First-principles data

(2×1)-reconstructed Si(100) surface with each dimer capped by one OH and one H and all OH on the same side of the row, band of the Hf-N stretch of N bonded to two C and Hf (mixed with the rock of CH3 bonded to N; 3 modes per cell) at the reacting site after the step O-H* + Hf(NEtMe)4 → O-Hf(NEtMe)3* + HNEtMe, lateral cell size 1.2 nm² by rev-vdW-DF2 (remark: the product may have lower forms) → intensity-weighted band center in the harmonic approximation 541 cm^-1
α-quartz SiO2 (space group P3221), interstitial H, charge -1, C1 symmetry, local vibrational mode: the 2nd highest of 3, a bend or wag of H across its bond to Si by HSE06 at r2SCAN's lattice (remark: may lie within the host's longitudinal optical band) → harmonic vibrational frequency 1287 cm^-1
alpha-alumina, F–H defect pair (F_O–Hᵢ), charge 0, C1 symmetry, local vibrational mode: the highest of 3 by RPBE at r2SCAN's lattice → harmonic wavenumber for a supercell of 80 lattice sites with single-k-point sampling 1788 cm^-1
β-silicon nitride, N-on-Si antisite defect (NSi), charge +2, Cs symmetry, local vibrational mode: the 2nd highest of 4 by DFT (r2SCAN) (remark: may lie within the host's longitudinal optical band) → harmonic vibrational frequency 1148 cm^-1
monoclinic HfO2 (space group P21/c), interstitial C, charge +2, C1 symmetry, local vibrational mode: the highest of 3 by HSE06 at r2SCAN's lattice (remark: its lab check passed, but had no case like this) → harmonic vibrational frequency 1332 cm^-1